Within PET-OMat-S+D3(BJ) (machine-learned potential), a sheet of 3R-MoSe2 (R3m) (3 layers) is found to have an energy of cleavage of 0.54 J/m2.

Within PBE+D3(BJ), a two-dimensional crystal of 3R-tungsten disulfide (1L nanosheet) is found to have an energy of cleavage of 0.55 J/m2.